{"compound": "ScAl", "space_group": "Pm-3m, #221", "system": "Sn diffusing by the vacancy mechanism, on the Al sublattice, in a pair with one Al vacancy", "method": "PBEsol on r2SCAN geometries", "remark": "not checked against measurements; the whole cell distorts, so it may depend on the cell's size; an upper bound; activation energies built on it missed their lab check", "3D migration barrier [eV]": 2.56, "highest saddle-point energy for solute jumps, relative to the most stable solute–vacancy pair [eV]": 2.41}